Calculated properties

With the study of doping limits (r²SCAN, against HSE06's band edges), we obtain for HgLa2O2S2 (P42/nmc, no. 137) an n-type pinning energy below the CBM of 0.767 eV and an EF − EV at the p-type doping limit of 0.77 eV.
With the study of doping limits (r²SCAN+rVV10, against HSE06's band edges), we obtain for HoInTe2 (R-3m) an n-type pinning energy below the CBM of 0.77 eV, an EF − EV at the p-type doping limit of -1.01 eV and a larger of the n-type and p-type doping limits of 0.77 eV.
Calculations on copper diphosphide (P21/c, no. 14) with the study of doping limits (r²SCAN, against HSE06's band edges) yield an n-type pinning energy below the CBM of 0.17 eV and an EF − EV at the p-type doping limit of -0.82 eV.
With the study of doping limits (r²SCAN, against HSE06's band edges), we obtain for BeCu2GeTe4 (I-4, no. 82) an n-type pinning energy below the CBM of 0.20 eV and an EF − EV at the p-type doping limit of -0.15 eV.
With the study of doping limits (r²SCAN, against HSE06's band edges), we obtain for barium orthothiosilicate (Pnma, no. 62) an n-type pinning energy below the CBM of 1.38 eV.
With the study of doping limits (r²SCAN, against HSE06's band edges), we obtain for Cu2O (Pn-3m) an n-type pinning energy below the CBM of 0.50 eV and an EF − EV at the p-type doping limit of -0.87 eV.
Calculations on lutetium sesquiselenide (Fddd, no. 70) with the study of doping limits (r²SCAN, against HSE06's band edges) yield an n-type pinning energy below the CBM of -0.97 eV and an EF − EV at the p-type doping limit of 0.33 eV.
Calculations on copper strontium tin selenide (I-4, no. 82) with the study of doping limits (r²SCAN, against HSE06's band edges) yield an n-type pinning energy below the CBM of 0.91 eV, an EF − EV at the p-type doping limit of 0.94 eV and a lower of the n-type and p-type doping limits of 0.91 eV.
With the study of doping limits (r²SCAN, against HSE06's band edges), we obtain for Mg2SrN2 (P-3m1, no. 164) an n-type pinning energy below the CBM of 0.21 eV and an EF − EV at the p-type doping limit of 0.43 eV.
Calculations on scheelite-type barium tungsten oxide (I41/a, no. 88) with the study of doping limits (r²SCAN, against HSE06's band edges) yield an n-type pinning energy below the CBM of 0.87 eV and an EF − EV at the p-type doping limit of 1.36 eV.
Calculations on CdCuLaAs2 (P3m1, no. 156) with the study of doping limits (r²SCAN, against HSE06's band edges) yield an n-type pinning energy below the CBM of -0.017 eV and an EF − EV at the p-type doping limit of 0.29 eV.
Calculations on AgMg2AlTe4 (I-42m) with the study of doping limits (r²SCAN, against HSE06's band edges) yield an n-type pinning energy below the CBM of 0.926 eV and an EF − EV at the p-type doping limit of 0.53 eV.
With the study of doping limits (r²SCAN+rVV10, against HSE06's band edges), we obtain for K2Se (Pnma) an n-type pinning energy below the CBM of -0.55 eV and an EF − EV at the p-type doping limit of -0.03 eV.
Calculations on Sn2Sr3O7 (Cmcm, no. 63) with the study of doping limits (r²SCAN, against HSE06's band edges) yield an n-type pinning energy below the CBM of -0.22 eV and an EF − EV at the p-type doping limit of 1.11 eV.
With the study of doping limits (r²SCAN, against HSE06's band edges), we obtain for wolframite-type gallium orthotantalate an n-type pinning energy below the CBM of 0.59 eV and an EF − EV at the p-type doping limit of 2.18 eV.
Calculations on AgIn5Te8 (P-42m) with the study of doping limits (r²SCAN+rVV10, against HSE06's band edges) yield an n-type pinning energy below the CBM of 0.18 eV and an EF − EV at the p-type doping limit of 0.35 eV.
With the study of doping limits (r²SCAN, against HSE06's band edges), we obtain for In2Ca2O5 (Pnma, no. 62) an n-type pinning energy below the CBM of -0.27 eV and an EF − EV at the p-type doping limit of 0.98 eV.
Calculations on CaB2C2 (I4/mcm, no. 140) with the study of doping limits (r²SCAN, against HSE06's band edges) yield an n-type pinning energy below the CBM of -1.89 eV and an EF − EV at the p-type doping limit of -0.24 eV.
Calculations on ordered CuIn0.5Ga0.5Se2 (I-42m, no. 121) with the study of doping limits (r²SCAN, against HSE06's band edges) yield an n-type pinning energy below the CBM of -0.10 eV and an EF − EV at the p-type doping limit of -0.24 eV.
Calculations on CdZn4Te4S (Imm2) with the study of doping limits (r²SCAN+rVV10, against HSE06's band edges) yield an n-type pinning energy below the CBM of 0.17 eV, an EF − EV at the p-type doping limit of -0.55 eV and a lower of the n-type and p-type doping limits of -0.55 eV.
With the study of doping limits (r²SCAN+rVV10, against HSE06's band edges), we obtain for TaI2Cl2 (Immm, no. 71) an n-type pinning energy below the CBM of -0.19 eV.
With the study of doping limits (r²SCAN+rVV10, against HSE06's band edges), we obtain for rubidium lead triiodide (Pnma, no. 62) an n-type pinning energy below the CBM of 0.70 eV and an EF − EV at the p-type doping limit of -0.04 eV.
With the study of doping limits (r²SCAN, against HSE06's band edges), we obtain for zinc-blende MgSe (F-43m) an n-type pinning energy below the CBM of -0.75 eV, an EF − EV at the p-type doping limit of 0.32 eV and a larger of the n-type and p-type doping limits of 0.32 eV.
With the study of doping limits (r²SCAN, against HSE06's band edges), we obtain for In3AlP4 (P-43m) an n-type pinning energy below the CBM of -0.45 eV, an EF − EV at the p-type doping limit of -0.15 eV and a larger of the n-type and p-type doping limits of -0.15 eV.